BEEF-vdW (Quantum ESPRESSO, free layers: 2, k points: 12, layers: 4) predicts that the O2/Mo(110) system at 1/4 ML O precoverage has an O2 dissociation energy barrier ΔE‡ of 0.00 eV, an E_ads(O2, dissociative) of -7.32 eV and a work function of the surface before the arrival of O2 of 4.90 eV.